Crystal	System	Theory	Calculated gap between the filled and empty levels at Γ [eV]
free-standing monolayer h-BN with a 16-atom hole (four rings, fused as in pyrene) whose 10 rim atoms each carry one H	122-atom periodic sheet	HSE06-D3(BJ) on r2SCAN+rVV10 geometries	5.79